r2SCAN meta-GGA gives FeZn (P4/mmm) a magnetic moment per atom of 1.26 μ_B/atom. r2SCANh gives PbCuAsO4 (P-1) a magnetic moment per atom of 0.00 μ_B/atom. r2SCAN meta-GGA gives CuPd6Te (C2/m) a magnetic moment per atom of 0.00 μ_B/atom. r2SCAN meta-GGA gives HgIn2S4 (mercury indium sulfide) (Fd-3m) a magnetic moment per atom of 0.00 μ_B/atom. r2SCAN meta-GGA gives Cu3Au-type GeMn3 a magnetic moment per atom of 0.00 μ_B/atom. In experiments on GeMn3 (D0_22, I4/mmm), the saturation moment per atom is 0.23 μB (298 K, composition Mn3.4Ge). HSE06+D3 gives HKSe (R3m) a magnetic moment per atom of 0.00 μ_B/atom. rev-vdW-DF2 gives Cl2Li5PSe4 (Cm) a magnetic moment per atom of 0.00 μ_B/atom. r2SCAN meta-GGA gives BaO8P2Sr2 (R-3m) a magnetic moment per atom of 0.00 μ_B/atom. r2SCAN meta-GGA predicts that CeSi4Th (I-4m2) (remark: the magnetic order is undecided) has a magnetic moment per atom of 0.00 μ_B/atom. r2SCAN meta-GGA gives BiRuTe (P21/c) a magnetic moment per atom of 0.00 μ_B/atom. r2SCAN+rVV10 predicts that BaSr11Al4O16F4 (P422) has a magnetic moment per atom of 0.00 μ_B/atom. r2SCAN meta-GGA predicts that CaNi2Al (Pmma) has a magnetic moment per atom of 0.00 μ_B/atom. r2SCAN meta-GGA predicts that D024 HfPt3 (P63/mmc) has a magnetic moment per atom of 0.00 μ_B/atom. r2SCAN meta-GGA predicts that Bi2GeO5 (Cmc2_1) has a magnetic moment per atom of 0.00 μ_B/atom. r2SCAN meta-GGA gives RuNbO4 (I41md) (remark: the magnetic order is undecided) a magnetic moment per atom of 0.17 μ_B/atom. r2SCAN meta-GGA gives La2N (R-3m) a magnetic moment per atom of 0.26 μ_B/atom. r2SCAN+rVV10 predicts that InTeCl (indium telluride chloride) (P2_1/c) has a magnetic moment per atom of 0.00 μ_B/atom. r2SCAN+U gives Mn2O8Te3 (C2/c) a magnetic moment per atom of 0.00 μ_B/atom. r2SCAN+U gives Cr3(PO4)2 (chromous phosphate) (P2_1/c) a magnetic moment per atom of 0.00 μ_B/atom. HSE06 hybrid DFT predicts that BeCdGe2P4 (I-4) has a magnetic moment per atom of 0.00 μ_B/atom. r2SCAN meta-GGA predicts that O6PbZr2 (P-31m) has a magnetic moment per atom of 0.00 μ_B/atom. r2SCAN meta-GGA predicts that Ge4LuZr (Amm2) has a magnetic moment per atom of 0.00 μ_B/atom. r2SCAN meta-GGA gives Zn3In2Se6 (R3) a magnetic moment per atom of 0.00 μ_B/atom. r2SCAN meta-GGA gives Ti2Si2O7 (C2/m) a magnetic moment per atom of 0.00 μ_B/atom.